crystal  space group  system  theory  result
InGaAl2O6  R3  -0.8% biaxial strain in the (0001) plane  PBE  volume 10 A^3/atom
ordered W₀.₅Mo₁.₅N  No. 44  (001) biaxial strain, ε = +3%  PET-OMat-S (machine-learned potential)  strain energy per atom 30.26 meV atom⁻¹; average in-plane stress (tensile positive) 10.75 GPa